Calculated properties

At the Slack's formula on r2SCAN's elastic constants level, Hf$_3$GeO$_8$ (space group No. 121) shows a lattice thermal conductivity at 300 K from the Slack model of 1.51 W/(m K).